Simulation summary

[OFR2] cubic Ag1 Cl6 K2 Rh1 (space group Fm-3m, #225): computed lowest direct bandgap = 0.738 eV
[GW (G₀W₀@r2SCAN)] monoclinic C20H12N4S4 (space group C2/c, #15), P = 3 GPa: computed lowest direct bandgap = 2.464 eV
[DD-RSH-CAM] monoclinic Al2 S1 Se1 Te1 (space group Cm, #8): computed lowest direct bandgap = 2.525 eV
[r²SCAN] rhombohedral K1 Rh1 Se2 (space group R-3m, #166): computed lowest direct bandgap = 1.227 eV